First-principles data

With PBEsol (partly with r2SCAN force constants) + T-matrix, we obtain for Mn on C's site in 4H-SiC (P63mc) (4H polytype, quasi-cubic (k) C site, charge +1, 2 unpaired electrons, Mn relaxed off the site, like an interstitial beside a vacancy) (remark: not checked against measurements; the defect's scattering is probably a little low; a charged defect's resonance can depend on the cell's size; leaves out scattering by the defect's spin or reorientation; from a small supercell, whose images affect the defect strongly) a lowest resonance frequency of phonon scattering from scattering phase shifts, sharp and broad resonances alike of 4.1 THz.

Calculations on the point defect As_i in monoclinic Ga2O3 (q = +5) with r2SCAN + T-matrix (remark: not checked against measurements; the defect's scattering is probably a little low; a charged defect's resonance can depend on the cell's size) yield a lowest resonance frequency of phonon scattering from scattering phase shifts, sharp and broad resonances alike of 2.4 THz.